Computed values

Q: What does r2SCAN+SOC give for holes in Y4Al4O11 (Pm)?
A: The highest power factor over relaxation time (300 K) is 5.0 ×10¹⁰ W/(m K² s), the highest power factor over relaxation time (600 K) is 11 ×10¹⁰ W/(m K² s) and the highest power factor over relaxation time (900 K) is 15 ×10¹⁰ W/(m K² s).

Task: estimate the r²SCAN result for tetragonal KMgCl3 (potassium magnesium chloride) (No. 127).
Answer: volume 24.2 Å³/atom